Computed values

bond scission in CH<sub>3</sub>C* to give CH<sub>3</sub>* and a carbon adatom on the Si-terminated IrSi(011) facet (axes ordered b < a < c) | harmonic transition-state theory on optB88-vdW//rev-vdW-DF2 (remark: the same calculation in rev-vdW-DF2 missed its lab check on barriers) | log10 of the forward rate constant in s⁻¹ (200 °C) -10.4 | log10 of the forward rate constant in s⁻¹ (300 °C) -6.4 | log10 of the forward rate constant in s⁻¹ (400 °C) -3.5 | log10 of the backward rate constant in s⁻¹ (300 °C, per site at unit coverages) -1.5